Computed values

Task: estimate the r²SCAN with spin–orbit coupling result for tetragonal CuFeLa₂N (P4/mmm).
Answer: μ_orb of Fe (spins ∥ a) 0.036 Bohr magnetons

Task: estimate the r²SCAN with spin–orbit coupling result for tetragonal Ga₂Pt₂FeMnTi₂ (P-4m2).
Answer: Mn orbital moment for magnetization along the c axis 0.048 Bohr magnetons, Fe orbital moment for magnetization along the c axis 0.021 Bohr magnetons, μ_orb of Mn (spins ∥ a) 0.031 Bohr magnetons and μ_orb of Fe (spins ∥ a) 0.024 Bohr magnetons

Task: estimate the r²SCAN with spin–orbit coupling result for orthorhombic Pt₃RhCo₂ (Cmmm).
Answer: Rh orbital moment for magnetization along the c axis 0.081 Bohr magnetons and μ_orb of Rh (spins ∥ b) 0.047 Bohr magnetons

Task: estimate the r²SCAN with spin–orbit coupling result for tetragonal CoFe₄SiB₂ (I4/mcm).
Answer: Fe orbital moment for magnetization along the c axis 0.052 Bohr magnetons, Si orbital moment for magnetization along the c axis -0.002 Bohr magnetons, B orbital moment for magnetization along the c axis -0.002 Bohr magnetons and μ_orb of Fe (spins ∥ a) 0.049 Bohr magnetons